First-principles data

compound & space group & functional & energy of formation [eV per atom] \\
\hline
yttrium scandium gallium nitride (Y$_3$Sc$_2$Ga$_2$N$_7$) & I4/mmm & r2SCAN+D3(BJ) & -1.44 \\
Bi$_2$STeBr$_2$ & P3m1 & r2SCAN+D3(BJ) & -0.68 \\